Simulation summary

According to DD-r2SCAN, a defect pair of sodium at an interstitial site and a carbon-on-oxygen substitution in alpha-quartz silica (charge-state-specific ground-state geometry) (remark: not checked against measurements) has a lowest principal value of the defect elastic dipole, q = -1, Fermi energy at the valence-band maximum (expansion positive) of 1.4 eV, a median eigenvalue of P_ij for q = -1 and E_F = E_v (positive = lattice expansion) of 5.5 eV and a largest principal value of the elastic dipole tensor in charge state -1 with the Fermi level at the VBM (positive for lattice expansion) of 10.5 eV.
According to HSE06 on r2SCAN geometries, an additional Sr atom dissolved in a-SiC:H (42% H) (net charge 0, mean of per-cell minimum-energy sites) (remark: not checked against measurements; the glass is a bond-switching model) has a solution energy (atomic Sr reference) of -1.56 eV.
According to r2SCAN ΔSCF on r2SCAN+rVV10 geometries, a surface Pd atom (bonded to H and 9 Pd; level with the adsorbate-free surface's top heavy atom; one of 6 alike) beside reacted trisilylamine (split into H6NSi3 (on Pd) and 3 × H (on Pd)) on Pd(111) (clean surface) (adsorbed at an areal density of 0.95/nm²) (remark: its lab check passed, but had no case like this; other products may be lower) has an E_B(Pd 3d5/2) (E_F = 0, calibrated to one experimental line) of 335.07 eV, a ΔBE(Pd 3d5/2) vs. the substrate peak of -0.01 eV, an initial-state component of the Pd 3d5/2 binding energy shift with respect to the substrate line of -0.29 eV and a ΔBE_final(Pd 3d5/2) vs. substrate peak of 0.28 eV.
According to DD-RSH-CAM, zinc at an interstitial site in rhombohedral barium titanate (R3m) has a nearest-neighbour Zn–O distance, charge state +2 of 1.95 angstrom and a nearest-neighbour Zn–O distance, charge state +1 of 1.95 angstrom.
According to r2SCAN+rVV10, polar orthorhombic (Pca21) ZrO2 with La on 6.25% of the cation sites and Nb on 6.25% of the cation sites ((001) film at 0% biaxial strain, one quasi-random Zr28La2Nb2O64 cell, uniform polarization reversal with oxygen crossing the cation planes, through Pbcm) has a saddle-point volume per cation site of 33.81 Å³ and a calculated electronic band gap (at the transition state) of 3.6 eV.
According to ωB97M-V//ωB97X-D3(BJ), the gas-phase dissociation Pt(CO)3(NMe3) → Pt(CO)3 + NMe3 (remark: not checked against measurements) has a BDE(0 K) of 0.39 eV.
At the HSE06 level, a defect pair of a zinc-on-gallium substitution and a magnesium-on-gallium substitution in 3C-gallium phosphide (charge -1, spin 1/2, about Cs symmetry, nucleus: P with 3 Ga at 2.33 to 2.35 Å and 1 Mg at 2.48 Å, 4.05 Å from the atom with the most spin) (remark: probably depends on the cell's size; the isotropic part lacks core polarization) shows an eigenvalue of A(³¹P) closest to zero of 4.24 MHz, a ³¹P A-tensor principal component of second-largest magnitude of 5.13 MHz and a strongest principal phosphorus-31 hyperfine coupling of 69.2 MHz.
At the r2SCAN level, an O atom (bonded to 2 In and 1 Ga; 3.42 Å from the defect) at interstitial H (charge -1; as a hydroxyl; nearest metals In at 2.6 Å, In at 2.6 Å, In at 2.8 Å, In at 2.9 Å and In at 3.3 Å) in non-crystalline In-Ga oxide of metal composition In:Ga = 2:1 (remark: not checked against measurements; a learned potential made the glass; metals trap two of the electrons, and in HSE06 such forms are almost never as stable as charge +1; without the cell's charged background, about 0.2 eV higher per unit of positive charge; with the core hole its sign may differ) shows an initial-state ΔBE(O 1s) vs. the O mean in the defect-free film of -0.74 eV and an initial-state chemical shift of the O 1s XPS binding energy from the same atom's defect-free value of 0.12 eV.
At the HSE06 level, a defect pair of hydrogen at an interstitial site and a gallium-on-aluminum substitution in theta-alumina (charge 0, spin 1/2, on the Al site with 4 O at a mean 1.77 Å, about C1 symmetry, nucleus: H with 1 O at 1.49 Å, part of the defect and with the most spin) (remark: this charge is never the stable one) shows a ¹H A-tensor principal component of least magnitude of 872 MHz, a ¹H principal hyperfine coupling constant (intermediate in magnitude) of 884 MHz and a ¹H principal hyperfine coupling constant (largest in magnitude) of 902 MHz.
According to rev-vdW-DF2, atomic H adsorbed on Al-terminated RuAl(100) precovered with 3.1 (Cp) per nm² (lateral cell area: 1.61 nm²) has a shortest H–Al bond length between adsorbate and surface of 1.64 angstrom.
At the binary-encounter-Bethe (BEB) theory on G0W0 levels//ωB97X-D3(BJ) level, gaseous MoF4(OH) (name: tetrafluoro(hydroxo)molybdenum) (remark: not checked against measurements) shows a total electron-impact ionization cross section Q_ion(12 eV) of 0.0619 Å², a total electron-impact ionization cross section Q_ion(15 eV) of 0.245 Å², a total electron-impact ionization cross section Q_ion(20 eV) of 1.85 Å², a total electron-impact ionization cross section Q_ion(30 eV) of 5.13 Å², a total electron-impact ionization cross section Q_ion(50 eV) of 8.58 Å² and a total electron-impact ionization cross section Q_ion(70 eV) of 10.1 Å².
At the harmonic transition-state theory on optB88-vdW//rev-vdW-DF2 level, the reaction Ir(acac)3* → Ir(acac)2* + acac* on Ir(111) precovered with 1.9 acac per nm² (1.61 nm² cell, acac: acetylacetonate) (remark: the same calculation in rev-vdW-DF2 missed its lab check on clean surfaces' barriers; an adsorbed state may be short-lived; the barrier may be too high, as the path starts above the reactants' lowest state; DFT didn't follow the whole path; may be too fast, as any rise to the separated fragments isn't counted) shows a 200 °C forward rate constant, log10(k/s⁻¹) of -13.5, a 300 °C forward rate constant, log10(k/s⁻¹) of -9.5 and a 400 °C forward rate constant, log10(k/s⁻¹) of -6.7.
According to optB88-vdW on rev-vdW-DF2 geometries, an ordered monolayer of the thiol C12H23F3S (R-SH → RS* + ½ H2, R = 12,12,12-trifluorododecyl) on bare NiAl(110) surface (surface density 3.46 molecules per nm², 2 in each cell) (remark: not checked against measurements; noisy by about 0.05 eV) has a substrate work function before coating of 4.88 eV.
At the PBEsol ΔSCF on r2SCAN+rVV10 geometries level, a surface W atom (bonded to 10 W, and to Cl of the adsorbate; level with the adsorbate-free surface's top heavy atom; one of 2 alike) beside reacted SiH3Cl (split into SiH3 (on W) and Cl (on W)) on W(110) (clean surface) (adsorbed at an areal density of 0.88/nm²) (remark: its lab check passed, but had no case like this; other products may be lower) shows an E_B(W 4f7/2) (E_F = 0, calibrated to one experimental line) of 31.26 eV and a ΔBE(W 4f7/2) vs. the substrate peak of -0.13 eV.
At the RPBE level, Sn_5 cluster on the clean ZrN(100) surface (most stable cluster geometry obtained, surface reaction not included) (remark: the same calculation in r2SCAN+rVV10 missed its lab check; the program warned about an electronic state) shows an adatom detachment energy (one atom, final state an isolated adatom) of 0.05 eV.
According to r2SCAN+rVV10 with spin–orbit coupling, vanadium on Mo's site beside O on Se's site in free-standing monolayer 2H-MoSe2 (remark: such values missed their lab check) has a (+/0) donor level above the valence band of -0.34 eV, a (+/0) donor level below the conduction band of 1.80 eV, a CTL (+1/0) w.r.t. vacuum of -5.82 eV, a (0/-) acceptor level above the valence band of 0.52 eV, a (0/-) acceptor level below the conduction band of 0.95 eV and a CTL (0/-1) w.r.t. vacuum of -4.96 eV.
At the rev-vdW-DF2 level, the reaction Rh(EtCp)(CO)2* + H* → Rh(CO)2* + EtCpH* on Rh(111) precovered with 10.2 H per nm² (1.57 nm² cell, EtCpH: 1-ethylcyclopentadiene) (remark: this method missed its lab check on clean surfaces' barriers; the barrier may be too high, as the path starts above the reactants' lowest state) shows a ΔE‡ from the separately adsorbed reactants of 1.90 eV.
According to DD-PBE0 on HSE06 geometries, a nickel-on-silicon substitution in sinoite (disilicon dinitride oxide) (charge -2, spin 1, about C1 symmetry, nucleus: Si with 1 O at 1.64 Å and 3 N at 1.65 to 1.76 Å, 3.16 Å from the atom with the most spin) has a ∫(ρ↑ − ρ↓) dV over the atom's Voronoi cell of 0.004 electrons.
According to PBEsol on HSE06 geometries, Sr on La's site next to Y on La's site in hexagonal La2O3 (P-3m1) (charge 0, spin 1/2, about C1 symmetry, nucleus: O with 1 Y at 2.42 Å, 1 O at 2.49 Å, 3 La at 2.66 to 2.93 Å and 1 Sr at 2.72 Å, with the most spin) (remark: a lower, rearranged state exists) has an isotropic ¹⁷O HFCC of -27.9 MHz, an anisotropic part b of the ¹⁷O hyperfine interaction (A∥ = a_iso + 2b) of -68.3 MHz, a ¹⁷O quadrupolar coupling constant C_Q of -7.88 MHz and a ∫(ρ↑ − ρ↓) dV over the atom's Voronoi cell of 0.477 electrons.
At the level of a collision-limit estimate on ωB97M(2)//PBE0-D3(BJ), the gas-phase reaction HfPhCl3 → HfCl3 + Ph (remark: not checked against measurements) shows a log10 of an upper bound on the high-pressure rate constant in s⁻¹ at 200 °C of -22.1.
According to HISS, O interstitial near the amorphous HfO2/amorphous InGaZnO4 interface (3.2 Å into the amorphous HfO2 from interface 2, bonded to 1 Hf + 1 O at charge +2, bonded to 1 Ga + 2 In + 1 Zn at charge -2, Fermi level at the VBM of amorphous InGaZnO4, against O2 molecules) (remark: one site in one model; not converged with the cell's size; its depth differs with its charge; not checked against measurements) has a formation energy of the +2 charge state of -2.41 eV.
At the RPBE ΔSCF on r2SCAN+rVV10 geometries level, a Cl atom (bonded to Ta, and to Co of the surface; one of 2 alike) of intact adsorbed TaCl5 on Co(0001) (clean surface) (adsorbed at an areal density of 1.19/nm²) (remark: its lab check passed, but had no case like this) shows an E_B(Cl 2p3/2) (E_F = 0, calibrated to one experimental line) of 198.81 eV.
At the LAK on r2SCAN geometries level, Nb-doped MgZnO2 (Pmc2₁) with 3.12% of the Mg sites replaced by Nb (6.6×10²⁰ cm⁻³) (ordered alloy, periodically repeated neutral dopants, lattice constants fixed at the undoped r2SCAN values, no SOC) (remark: the same calculation in HSE06 missed its lab check) shows a Fermi level position with respect to the valence band edge (E_F − E_v) of 3.570 eV, a doping-induced increase in optical bandgap of 0.720 eV, an electron optical effective mass of 0.445 m_0 and a bare plasma frequency ω_p of 1.43 eV.
According to r2SCAN+rVV10 on rev-vdW-DF2 geometries, an ordered monolayer of the phosphonic acid C12H11O3P (R-PO(OH)2 → RPO3H* + ½ H2, R = biphenyl-4-yl) on unmodified silver (111) (surface density 3.47 molecules per nm², 1 in each cell) (remark: not checked against measurements) has a SAM formation energy per molecule vs the unfunctionalized surface and gas-phase precursor (negative if exothermic) of -1.90 eV and a substrate work function before coating of 4.57 eV.
At the r2SCAN level, ZnO (P63mc) (wurtzite structure, in tension along [10-11], other stresses relaxed) shows a lowest phonon frequency at 18.8% tensile strain (small-supercell wavevectors, translational modes excluded, negative if imaginary) of 1.15 THz.
At the PBEsol level, CoAl (Pm-3m) (in shear on (110) along [001], other stresses relaxed) shows a shear component of the Cauchy stress at an imposed shear strain of 1.4% of 2.13 GPa, a shear component of the Cauchy stress at an imposed shear strain of 3.5% of 5.26 GPa, a shear component of the Cauchy stress at an imposed shear strain of 7% of 10.2 GPa, a shear component of the Cauchy stress at an imposed shear strain of 10.5% of 14.4 GPa, a shear component of the Cauchy stress at an imposed shear strain of 14% of 17.9 GPa and a shear component of the Cauchy stress at an imposed shear strain of 17.5% of 20.3 GPa.
According to LAK on r2SCAN geometries, an O atom (bonded to 4 Zn; 3.42 Å from the defect) at interstitial H (charge +1; as a hydroxyl; nearest metals Zn at 2.3 Å, Zn at 2.3 Å, Zn at 2.4 Å, Zn at 2.6 Å and Zn at 2.9 Å) in amorphous Ga-Zn oxide (Ga:Zn = 1:5) (remark: such values missed their lab check; a learned potential made the glass) has a NQCC C_Q for ¹⁷O of 1.85 MHz.
At the LAK on r2SCAN geometries level, a Ga atom (bonded to 5 O; 3.52 Å from the defect) at an O vacancy holding one H (charge -1; as H on metal; the missing O was bonded to 1 In and 2 Ga; nearest metals Ga at 1.7 Å, In at 1.8 Å, Ga at 2.2 Å, Ga at 3.2 Å and Ga at 3.3 Å) in non-crystalline In-Ga oxide of metal composition In:Ga = 1:5 (remark: such values missed their lab check; a learned potential made the glass; metals trap two of the electrons, and in HSE06 such forms are almost never as stable as charge +1) shows a ⁷¹Ga quadrupolar coupling constant C_Q of 17.4 MHz.
At the LDA level, Li/Ti co-substituted AlN in the layered hexagonal phase, kept flat, with cation-site fractions of 2.08% and 4.17%, respectively (unstressed, disorder represented by a single Al45Ti2LiN48 quasirandom cell) (remark: not checked against measurements) shows an energy relative to the wurtzite phase of 130.5 meV per formula unit.
According to r2SCAN+rVV10, a wurtzite Zn0.67Mg0.33O(0001) thin-film capacitor with its top and bottom Au(111) electrodes shorted together (8 ML (cation planes), zigzag-chain ordered alloy, fcc Au strained in-plane to the film, ideal abrupt interfaces, single domain, interface that P points into) (remark: not checked against measurements; an electrode reconstructed) has a distance along the interface normal from the film's last cations to the 1st electrode layer of 2.43 angstrom, a rumpling of the electrode's first atomic plane of 0.23 angstrom, a Bader charge per unit area of the electrode half nearer the interface of -2.87 e/nm², a mean O Bader charge (outermost O sites of the film) of -1.39 e and a signed distance from the film's outermost cation plane to its outermost oxygen atom (outward positive) of -0.64 angstrom.
According to r2SCAN+rVV10 on r2SCAN geometries, an extra Rh atom in hydrogenated amorphous silicon carbonitride (SiCN:H) with 21% H (Fermi level at mid-gap) (remark: not checked against measurements; the glass is a bond-switching model; no lower charge was tried; the guest binds to a flaw of the glass in some cells) has an energetically favoured charge state of -1 e.
At the transition-state theory with Eckart tunneling on ωB97M-V//ωB97X-D3(BJ) level, the gas-phase reaction SiH3N(CH3)2 + PH3 → CH3N(CH3)SiH2PH2 + H2 (remark: this method missed its lab check on rates) shows a log₁₀ reaction probability per collision (100 °C, high-pressure limit) of -35.7, a log₁₀ reaction probability per collision (200 °C, high-pressure limit) of -29.4, a log₁₀ reaction probability per collision (300 °C, high-pressure limit) of -25.2 and a log₁₀ reaction probability per collision (400 °C, high-pressure limit) of -22.2.